1. adsorbed CCHO on Mo(111): rev-vdW-DF2 q_Bader(ads) -1.66 e, Δφ on adsorption at 1.2 nm² per adsorbate -0.04 eV, highest harmonic wavenumber of the adsorbate 2987 cm-1
2. polar orthorhombic Hf0.5Zr0.5O2 with Ti substituting for 12.5% of the cations, (001) film, εxx = εyy = 0%, single SQS cell (Hf14Zr14Ti4O64): LDA (remark: not checked against measurements) mean static k value at fixed strain 26.4, κ along the surface normal of the film (static, fixed strain) 26.9, ε∞ (mean) 5.63, static dielectric constant along the long a axis at fixed strain 23.1, ε22^S (static) 29.2, static relative permittivity εr along the polar c-axis at constant strain 26.9
3. the gas-phase reaction BiH2(SH) → BiH2 + SH: r²SCAN-D4//PBE0-D3(BJ) (remark: not checked against measurements) BDE_298 222.2 kJ/mol
4. the reaction TaNF4* + H* → TaNF3* + HF* on N-terminated ε-TaN(10-11): rev-vdW-DF2 (remark: this method missed its lab check; a lower path, on which other bonds change too, may exist; a much lower path may exist; a reactant or product has no intact minimum) barrier height from the separately adsorbed reactants 2.47 eV
5. IGZO (#10), manganese dopant on a gallium site (Mn_Ga), Ga and Zn ordered in rows, charge +1, spin 3/2, about Cs symmetry, nucleus: Ga with 4 O at 1.88 to 1.90 Å, 3.15 Å from the atom with the most spin: HSE06 e²qQ/h for ⁶⁹Ga -8.99 MHz, EFG asymmetry parameter η 0.81, net spin within the atom's Voronoi cell 0.005 electrons, l = 0 projected spin population in the atom's PAW sphere 0.002 electrons, p-projected spin magnetization within the atom's PAW sphere 0.003 electrons
6. Ti_4 cluster on the clean α-Al2O3(0001) surface, lowest-lying isomer found, unreacted with the support: HSE06+D3(BJ)//r²SCAN+rVV10 (remark: the same calculation in r2SCAN+rVV10 missed its lab check; the flat form isn't level) cluster binding energy per atom vs. separated adatoms on the surface (positive = bound) 0.40 eV, Eb/n relative to isolated gas-phase atoms (positive = bound) 3.77 eV, fragmentation energy into adsorbed clusters of 2 and 2 atoms 0.63 eV
7. Ta3N5 (Cmcm), B on N's site, on the 4c site with 4 Ta neighbours at a mean 2.14 Å: r2SCAN dNN(B–N) at q = +6 1.48 angstrom, displacement of B from the lattice site in charge state +6 3.21 angstrom, dNN(B–N) at q = +5 1.47 angstrom, displacement of B from the lattice site in charge state +5 3.21 angstrom, dNN(B–N) at q = +2 1.44 angstrom, displacement of B from the lattice site in charge state +2 2.29 angstrom
8. T-phase (P42/nmc) ZrO2 (001) film with 6 layers of metal ions and vacuum on both sides, top and bottom surfaces each with 1 × (3 O removed, 2 N put in their place) per 26 Å² in-plane cell, indices in the 3.6 × 3.6 × 5.2 Å basis: r²SCAN+rVV10 (remark: not checked against measurements; it may have no barrier to the lower form; only metastable) ⟨d_bond⟩ in cation layer 1 from the surface (both faces averaged) 2.010 angstrom, ⟨d_bond⟩ in cation layer 2 from the surface (both faces averaged) 2.171 angstrom, ⟨d_bond⟩ in cation layer 3 from the surface (both faces averaged) 2.157 angstrom
9. gaseous NbF2Cl2, name: dichlorodifluoroniobium: CCSD(T)//ωB97X-D3(BJ) (remark: not checked against measurements; a ground state's spin is unsure) electron affinity E(optimized neutral) − E(optimized anion) 1.93 eV, vertical detachment energy of the anion 2.53 eV
10. Hf (P63/mmc), I3 (T2) stacking fault on (0001): PBEsol on r²SCAN geometries (remark: not checked against measurements) planar fault energy 397 mJ/m²
11. SiH3 overlayer on Co(0001), surface cell area 0.85 nm²: optB88-vdW//rev-vdW-DF2 (remark: not checked against measurements) adlayer formation energy per adsorbate at 1.2/nm², with gaseous SiH4 and H2 as reference states -1.49 eV, adlayer formation energy per adsorbate at 2.4/nm², with gaseous SiH4 and H2 as reference states -1.35 eV
12. 2H-MoS2 (P63/mmc), interstitial Fe: HSE06 (remark: a lower state may be missing; this method missed its lab check) maximum stable charge state, q_max 2 e, lowest stable charge state 0.00 e